DFT results

According to MACE-MPA-0+D3(BJ) (machine-learned potential), Bi₂MnSe₂Te₂ [R3̄m] has a bulk modulus of 40 GPa. According to PBEsol, FeMnSb [P6̄2m] has a formation energy of 0.2 eV/atom. At the PBE level, an isolated sheet of BiSbSc₂Se₂Te₄ (remark: doubtful) shows an ionization potential of 5.3 eV. At the r2SCAN level, C₂N₂TaVZr₂ [Pm] (remark: doubtful: it includes the strain energy of another functional's geometry) shows an energy of mixing from TaZrCN and VZrCN in the P3m1 structure of -2.263 meV/atom. According to MACE-MPA-0 (machine-learned potential), LuNbO₈TaY [P2] has a formation energy of -3.4 eV/atom. At the r2SCAN level, a (0 0 1)-oriented alpha-zirconium monosilicide surface (5.3 Å thick) shows a surface energy of 2.4 J/m2. According to PBEsol, a (112̄0)-oriented PbS₃Sn₄Te₂ surface [R3m] (8.6 Å thick) has a calculated band gap of 0.9 eV. According to RPBE, a (0 0 1)-oriented dicobalt carbide surface [Pnnm] (4.2 Å thick) (remark: doubtful: it includes the strain energy of another functional's geometry) has a surface energy of 3.2 J/m2. At the PBE+D3(BJ) level, an isolated sheet of ordered WS₁.₅Se₀.₅ [C2/m] (2L) shows a mean distance to the nearest neighbour of 2.429 Å, a height between the outermost atoms of 9.500 Å and a mean spacing of the layers of 6.289 Å. According to PBE0@PBE, an isolated sheet of Hf₂Se₆Zr [C2/m] (1 ML) has a calculated band gap of 1.9 eV. At the PBE+D3(BJ) level, a neutral cadmium vacancy defect (Vac(Cd)) in ordered Cd₀.₅Zn₀.₅Te [R3m] (28 atoms per supercell) (remark: doubtful: the moment doesn't fit the electron count, so bands are partly filled on this k-mesh) shows a net spin moment of the cell of 0.530 μB and a largest spin moment on one atom of 0.111 μB. At the WC level, a (1 0 0)-oriented TiW₄ surface [C2/m] (12.9 Å thick) (remark: doubtful: it includes the strain energy of another functional's geometry) shows a surface energy of 3.6 J/m2. According to PW91, the (0001) surface of RhRu2 [P-3m1] (13.2 Å film) has a calculated band gap of 0.0 eV. According to r2SCAN, a neutral As vacancy (site 3 of 4) in Ga4AlPAs4 [P1] (30-atom cell) (remark: doubtful) has a net spin moment of the cell of 0.326 μB and a largest spin moment on one atom of 0.050 μB. At the PBEsol level, ordered AlAs₀.₅Sb₀.₅ [P3m1] shows a lattice constant a of 4.176 Å, a lattice constant c of 6.889 Å, a density of 4.000 g/cm³, a mean distance to the nearest neighbour of 2.520 Å and a mean distance from As to its 4 nearest neighbours of 2.510 Å. According to RPBE, a neutral gallium self-interstitial (Gaᵢ) in AsGa₃Sb₂ [P3m1] (24-atom supercell, elemental reference states) (remark: doubtful: it includes the strain energy of another functional's geometry) has a formation energy of 2.1 eV. At the PBE level, the (001) surface of NbW2 [I4/mmm] (14.5 Å film) shows a work function of 4.1 eV. According to PBE, a (1 0 0)-oriented AlPb surface [C2/m] (5.3 Å thick) (remark: doubtful: it includes the strain energy of another functional's geometry) has a surface energy of 0.3 J/m2. According to rev-vdW-DF2, a sheet of TiSnS2Se2 [Cm] (1 layer) (remark: doubtful) has a work function of 5.9 eV. According to HSEsol, an isolated sheet of O₂PbZn (remark: doubtful) has an electron affinity of 1.9 eV. According to PBE+D3(BJ), a neutral tungsten vacancy defect (Vac(W)) (site 2 of 3) in MoS₄Te₄W₃ [P3m1] (36 atoms per supercell) has a mean outward shift of the defect site's first shell of neighbours of 0.005 Å and a largest shift of a host atom of 0.187 Å. According to LDA, an isolated sheet of HfSSe [Cm] (1 ML) has an electron affinity of 5.3 eV. According to LDA, a (112̄0)-oriented As₂CoNiSi₂ surface [R3m] (4.1 Å thick) has a calculated band gap of 0.0 eV. According to PBE+D3(BJ), zirconium-site bismuth (Bi(Zr)) in HfSe₆Zr₂ [P3̄m1] (1 out of 8) has a substitution energy of 4.1 eV.